## BiKLi6O6 in R-3m, neutral Li monovacancy, 28-atom cell
DFT-PBEsol results
total spin magnetic moment of the cell: 0.926 μB
maximum atom-resolved spin moment: 0.113 μB

## Mg2SiO4 in Cmc21, Mo substituting for Si, 1 in 6
r²SCAN+D3(BJ)-ATM results
total spin magnetic moment of the cell: 2 μB

## Ba3NiO4 in R-3c, Co replacing Ni, 1 in 4
r²SCAN+rVV10 results
total spin magnetic moment of the cell: 9 μB
maximum atom-resolved spin moment: 2.352 μB

## double perovskite strontium aluminum niobate, As replacing O, 1 in 24
DFT-PBEsol results
total spin magnetic moment of the cell: 1 μB
maximum atom-resolved spin moment: 0.286 μB

## θ-manganese mononitride in I4/mmm, Ni replacing Mn, 1 in 16
DFT-PBEsol results
remark: doubtful
total spin magnetic moment of the cell: 2.796 μB

## ZrSiO4 in I41/amd, Rh substituting for Si, 1 in 6
DFT-r2SCAN results
total spin magnetic moment of the cell: 1 μB
maximum atom-resolved spin moment: 0.506 μB

## ZnGeO3 in Pnma, In substituting for Ge, 1 in 8
DFT-r2SCAN results
total spin magnetic moment of the cell: 1 μB
maximum atom-resolved spin moment: 0.090 μB

## chalcopyrite-type CuN2P, Nb replacing Cu, 1 in 10
DFT-r2SCAN results
total spin magnetic moment of the cell: 4 μB
maximum atom-resolved spin moment: 1.697 μB

## ordered YSc0.75In0.25N2 in P2/m, neutral Sc monovacancy (site 1 of 2), 32-atom cell
DFT-PBEsol results
remark: doubtful: the moment doesn't fit the electron count, so bands are partly filled on this k-mesh
total spin magnetic moment of the cell: 2.172 μB
maximum atom-resolved spin moment: 0.250 μB

## Fe2O9SnSr3 in P-3, neutral Fe monovacancy, 45-atom cell
HISS results
total spin magnetic moment of the cell: 16 μB
maximum atom-resolved spin moment: 3.530 μB

## ordered MoSe0.5Te1.5 in P1, Cl replacing Se (site 1 of 2), 1 in 4
rVV10 results
remark: doubtful
total spin magnetic moment of the cell: 0.305 μB
maximum atom-resolved spin moment: 0.095 μB

## Al2SSe2 in I41md, Sb substituting for S, 1 in 6
DFT-r2SCAN results
total spin magnetic moment of the cell: 1 μB
maximum atom-resolved spin moment: 0.364 μB

## 1T-zirconium ditelluride, Fe replacing Zr, 1 in 9
M06-SX results
total spin magnetic moment of the cell: 5.188 μB
maximum atom-resolved spin moment: 3.810 μB

## Mg6CrMnO8 in P4/mmm, neutral O interstitial, 32-atom cell
HSE12s results
total spin magnetic moment of the cell: 16 μB
maximum atom-resolved spin moment: 4.362 μB

## AlGaInSb3 in P3m1, neutral In monovacancy (site 2 of 2), 36-atom cell
r²SCAN+D3(BJ)-ATM results
remark: doubtful: the moment doesn't fit the electron count, so bands are partly filled on this k-mesh
total spin magnetic moment of the cell: 0.778 μB
maximum atom-resolved spin moment: 0.139 μB

## F5Li2Mn in C2/c, neutral Mn monovacancy, 32-atom cell
DFT-PBEsol results
total spin magnetic moment of the cell: 3 μB
maximum atom-resolved spin moment: 2.440 μB

## Al2CoCu2 in R3m, Si replacing Al (next to 9 Al and 3 Co), 1 in 14
N12 results
remark: doubtful
total spin magnetic moment of the cell: 4.741 μB

## LiNbO3-type lithium tantalate, Al replacing Ta, 1 in 8
LAK results
total spin magnetic moment of the cell: 2 μB
maximum atom-resolved spin moment: 0.524 μB

## tetragonal indium sulfide, Ge replacing In (site 1 of 3), 1 in 16
vdW-DF2 results
remark: doubtful
total spin magnetic moment of the cell: 0.106 μB
maximum atom-resolved spin moment: 0.028 μB

## HfTi2SiO8 in Imm2, neutral Ti vacancy (site 2 of 2), 48-atom cell
DFT-PBEsol results
remark: doubtful: the moment doesn't fit the electron count, so bands are partly filled on this k-mesh
total spin magnetic moment of the cell: 2.824 μB
maximum atom-resolved spin moment: 0.416 μB

## ordered BiSbSe0.5Te2.5 in C2/m, neutral Sb monovacancy, 40-atom cell
PBEsol+D3(BJ) results
remark: doubtful
total spin magnetic moment of the cell: 0.239 μB
maximum atom-resolved spin moment: 0.029 μB

## As2Ga7P4Sb in Cm, neutral Ga monovacancy (site 7 of 7), 42-atom cell
DFT (LDA) results
remark: doubtful
total spin magnetic moment of the cell: 0.230 μB
maximum atom-resolved spin moment: 0.072 μB

## MgN4WZn2 in I-42m, Sb replacing Mg, 1 in 5
DFT (LDA) results
total spin magnetic moment of the cell: 1 μB
maximum atom-resolved spin moment: 0.336 μB

## wolframite-type magnesium molybdate in P2/c, Ta replacing Mo, 1 in 4
AM05 results
total spin magnetic moment of the cell: 1 μB
maximum atom-resolved spin moment: 0.192 μB